Computed values

Task: estimate the r2SCAN result for the 55.9° [110] (-1 1 11)/(-7 7 5) ATGB in NiAl (CsCl structure).
Answer: ΔV/A 0.31 angstrom, shortest Al–Al interatomic distance 2.69 angstrom, smallest distance between an aluminum atom and any nickel atom 2.26 angstrom and shortest Ni–Ni interatomic distance 2.37 angstrom

Q: What does transition-state theory on rev-vdW-DF2//r2SCAN+rVV10 give for the reaction [C2H3O2]* + MoF6 → F* + [C2H3O2]MoF5 at a full inhibitor layer of acetic acid (bound by AcOH + OH* → C2H3O2* + H2O; 3.4 per nm²), less one molecule per cell, on amorphous SiO2 film surface with an areal OH density of 4.1/nm² (1.45 nm² cell, gas at 10 Pa) (remark: not checked against measurements; from a constrained structure, not a true saddle; one patch of a glass that a learned potential made; the slab has a lower form; with estimated vibrations)?
A: The Arrhenius parameter Ea for the rate constant from the adsorbed state at 400 °C is 0.83 eV, the log10(k/s⁻¹) from the adsorbed state at 400 °C is 7.0, the log kb (base 10, backward reaction, s⁻¹) at 400 °C is 1.2 and the log10 of the reactive sticking coefficient at 400 °C is -9.7.

Q: What does r2SCAN+rVV10//rev-vdW-DF2 give for layer of O adatoms on the (10-15) surface of Ru (1.35 nm² cell)?
A: The average formation energy per adsorbate with respect to O2 gas, 0.7 adsorbates/nm² is -3.31 eV, the average formation energy per adsorbate with respect to O2 gas, 3.0 adsorbates/nm² is -3.21 eV, the average formation energy per adsorbate with respect to O2 gas, 5.9 adsorbates/nm² is -2.90 eV, the average formation energy per adsorbate with respect to O2 gas, 8.9 adsorbates/nm² is -2.67 eV, the average formation energy per adsorbate with respect to O2 gas, 11.8 adsorbates/nm² is -2.51 eV and the average formation energy per adsorbate with respect to O2 gas, 13.3 adsorbates/nm² is -2.40 eV.

Task: estimate the ωB97M-V//ωB97X-D3(BJ) result for the gas-phase dissociation AlMe2(NEt2)⁺ → AlMe(NEt2)⁺ + CH3 (remark: not checked against measurements).
Answer: ΔE of dissociation at 0 K 1.83 eV

Task: estimate the PBEsol result for the band of the antisymmetric N-H stretch of weakly hydrogen-bonded NH2 bonded to Si (7 modes per cell) at the reacting site before the step N-H* + MoCl5 → N-MoCl4* + HCl on β-Si3N4(0001) with 6.0 NH2 and 6.0 NH per nm² (1.5 nm² cell).
Answer: average length of the bonds undergoing the stretching vibration 1.023 angstrom

Q: What does r2SCAN-D4//PBE0-D3(BJ) give for the gas-phase reaction In(nBu)Cl2 → InCl2 + nBu (remark: not checked against measurements)?
A: The bond dissociation enthalpy at 298 K is 224.9 kJ mol⁻¹.

Q: What does HSE06 give for the V_Sn defect in rutile SnO2 in P42/mnm, tetragonal (charge -1, spin 1/2, about C1 symmetry, nucleus: Sn with 6 O at 2.01 to 2.39 Å, 2.39 Å from the atom with the most spin) (remark: the state is in doubt)?
A: The net spin within the atom's Voronoi cell is -0.002 electrons, the s-orbital spin population in the atom's PAW sphere is -0.002 electrons, the PAW-sphere p spin population of the atom is -0.002 electrons, the d contribution to the site's PAW-sphere spin magnetisation is 0.002 electrons and the Nf↑ − Nf↓ in the atom's PAW sphere is 0.001 electrons.

Q: What does optB88-vdW on rev-vdW-DF2 geometries give for an ordered monolayer of the thiol C12H10S (R-SH → RS* + ½ H2, R = biphenyl-4-yl) on bare W(110) substrate (3.54 molecules per nm², 1 per cell) (remark: this kind of calculation missed its lab check; such changes were mostly too negative; noisy by about 0.05 eV)?
A: The WF shift vs. uncoated substrate is -1.45 eV.

Task: estimate the PBEsol result for Zr at the Cu(111)/3C-SiC(111) coincidence interface with Si-terminated SiC (one solute atom per 0.72 nm², matched at 13:9 surface cells, rotated by 13.9°, SiC strained by -1.4% and -1.4%) (remark: the same calculation in r2SCAN missed its lab check; an idealized interface, with no sites tried inside the SiC; the conductor would break within itself first).
Answer: change in ideal work of separation per segregant atom, Rice-Wang thermodynamic model, segregant on the Cu fracture surface (negative if embrittling) 0.70 eV

Task: estimate the harmonic transition-state theory on rev-vdW-DF2 result for CH2CH(ads) → C2H2(ads) + H(ads) on Si-terminated IrSi(011) (axes b < a < c) (remark: this method missed its lab check on barriers).
Answer: log10 of the rate constant of the forward reaction in s⁻¹ at 200 °C 3.0, log10 of the rate constant of the forward reaction in s⁻¹ at 300 °C 4.8, log10 of the rate constant of the forward reaction in s⁻¹ at 400 °C 6.0 and common logarithm of the rate constant of the back reaction in s⁻¹ per site, at 300 °C and unit coverages 5.6

Task: estimate the RPBE on rescaled rev-vdW-DF2 geometries result for Al in place of one Ti atom 2.2 Å below the TiN(100) surface (remark: the same calculation in rev-vdW-DF2 missed its lab check on pure metals).
Answer: substitutional energy of Al at the Ti site (μ_Al and μ_Ti from the pure solids) 1.67 eV and energy of the impurity at this site relative to the same kind of site 4.2 Å deep (negative means more stable here) 0.09 eV

Q: What does r2SCAN give for NiSi (MnP prototype), (111) twin boundary, H interstitial (one solute atom per 1.14 nm²) (remark: not checked against measurements)?
A: The ground-state-site segregation energy from an interstitial site in bulk NiSi (negative if energetically favourable) is -0.81 eV.